We ran r2SCAN shifted to the HSE06 gap with spin–orbit coupling on trigonal Cs2Y2Te3Se (P3m1, no. 156) and found that its refractive index at 589 nm (across c) is 2.78 and its refractive index at 589 nm (along c) is 2.59. We ran r2SCAN on Sr3IrGa3 (C2/m) and found that its resistivity times mean free path along worst axis is 79.4 ×10⁻¹⁶ Ω m².